Simulation summary

| Crystal | Space group | System | Functional | Remark | Result |
|---|---|---|---|---|---|
| Sr2Zn3Ge (strontium zinc germanide) | Fmmm, no. 69 | - | r2SCAN+rVV10 | 72% if the elements aren't told apart | share of the equilibrium shape on its main form of face 50 % |
| Ce4Ni3Ga16 intermetallic | P4/mmm, no. 123 | - | DFT-r2SCAN | - | bulk modulus 86 GPa |
| ordered In2Se2.5S0.5 | C2/m, no. 12 | - | r2SCAN+rVV10 | - | elongation of the equilibrium shape 1.24; share of the equilibrium shape on its main form of face 28 %; mean surface energy of the equilibrium shape 0.331 J/m²; formation energy of a 5 nm particle -0.556 eV per atom; sphericity of the equilibrium shape 0.90 |
| WBe12 intermetallic | I4/mmm, no. 139 | - | DFT-r2SCAN | - | density 4.47 g/cm³; energy above competing phases -30 meV/atom; cohesive energy 4.23 eV/atom; states at Fermi level 0.09 per eV per atom |
| La3BiO6 (lanthanum bismuth oxide) | R-3, no. 148 | sulfur interstitial (S_i) | the study of a defect (r2SCAN, against HSE06's band edges) | - | defect's formation energy in mid-gap, under the growth that favours it 1.75 eV; interstitial's formation energy in mid-gap, from its element 0.49 eV |
| Ta5Ni | C2/m | - | DFT-r2SCAN | - | shear modulus 64 GPa; Young's modulus 175 GPa |
| Ba2GeAs2 | P2_1/c, no. 14 | - | DFT-r2SCAN | - | density 4.95 g/cm³; energy above competing phases 145 meV/atom; cohesive energy 3.68 eV/atom |
| zinc blende gallium antimonide | - | (110) surface plane | RPBE | - | adsorption energy of O by RPBE 0.89 eV; adsorption energy of CO by RPBE -0.10 eV; adsorption energy of O less that of CO by RPBE 1.00 eV |